DFT results

Formula	Case	Theory	Remark	Binding energy Eb of the iridium 4f7/2 level with respect to the Fermi energy after calibration to one experimental line [eV]	Ir 4f7/2 core-level shift with respect to the substrate line [eV]	Ir 4f7/2 initial-state shift vs. the substrate line [eV]	Ir 4f7/2 final-state shift vs. the substrate line [eV]
bare Ir(111)	surface Ir atom (bonded to 9 Ir, and to O of the adsorbate; 0.1 Å above the adsorbate-free surface's top heavy atom) beside the adsorbed product of the step MoO2Cl* → MoO2* + Cl* (earlier: MoO2Cl2 dissociates at its bond to Cl), coverage 0.98 per nm²	r²SCAN ΔSCF on r²SCAN+rVV10 geometries	its lab check passed, but had no case like this; the product may have lower forms	60.72	-0.09	-0.11	0.02